First-principles data

Within r2SCAN, trizinc divanadate (Zn3V2O8) (C2/c) is found to have a highest polar LO phonon frequency of 987 cm⁻¹.
ZnCdS2 (P-4m2) was studied in r2SCAN (remark: signs depend on the cell's orientation), where its 51 component of the linear electro-optic tensor r equals 2.69 pm/V and its 13 component of the linear electro-optic tensor r equals 2.33 pm/V.